First-principles data

[DFT-LDA] NaCuCd4In2S8 (#38) (remark: doubtful: it includes the strain energy of another functional's geometry): formation energy referenced to the Fmm2 phases of NaCd2InS4 and CuCd2InS4 = 13.26 meV per atom